Calculated properties

crystal & case & method & remark & result \\
\hline
hydroxylated monoclinic HfO$_2$($\bar{1}$11) slab with a terminal OH density of 2.3 nm⁻² and a bridging OH density of 2.3 nm⁻² & reaction O-H* + Hf(NEtMe)4 → O-Hf(NEtMe)3* + HNEtMe (Hf(NEtMe)4 = tetrakis(ethylmethylamido)hafnium), 1.31 nm² cell, gas at 10 Pa & transition-state theory on rev-vdW-DF2//r²SCAN+rVV10 & this method missed its lab check on sticking probabilities & Arrhenius activation energy of the reaction from the adsorbed state (250 °C) 0.11 eV; log10 of the rate constant of the reaction from the adsorbed state in s⁻¹ (250 °C) 11.1; log10 of the reverse rate constant in s⁻¹ (250 °C) 4.9; log10 of the reaction probability per collision (250 °C) 0.0 \\
bare TiN(100) & reaction Ru(tmm)(CO)3 → Ru(tmm)(CO)2* + CO* (Ru(tmm)(CO)3 = tricarbonyl(trimethylenemethane)ruthenium) at a full inhibitor layer of iodoethane (bound by EtI → C2H5* + I*; 1.7 per nm²), less one molecule per cell,, 1.78 nm² cell, gas at 10 Pa & transition-state theory on r²SCAN+rVV10 & not checked against measurements; an unconfirmed saddle; its electronic state is in doubt; with estimated vibrations & Arrhenius activation energy of the reaction from the adsorbed state (250 °C) 0.74 eV; log10 of the prefactor of the reaction from the adsorbed state in s⁻¹ (250 °C) 13.1; log10 of the rate constant of the reaction from the adsorbed state in s⁻¹ (250 °C) 5.9; log10 of the reverse rate constant in s⁻¹ (250 °C) -0.3; log10 of the forward rate per site in s⁻¹, ignoring the reverse reaction (250 °C) 2.0 \\
bare W(110) slab & bis(acetylacetonato)dioxomolybdenum adsorbed on a full inhibitor layer of (dimethylamino)trimethylsilane (bound by SiMe3(NMe2) → SiC5H14N* + ½ H2; 2.0 per nm²), less one molecule per cell,, 1.48 nm² cell & r²SCAN+rVV10 & - & shortest distance from the molecule's O to the surface's W 2.03 Å; shortest distance from the molecule's Mo to the surface's W 2.63 Å; height of the precursor's Mo above the undisturbed layer's top heavy atom -2.3 Å; net Bader charge of the adsorbed molecule -2.80 e \\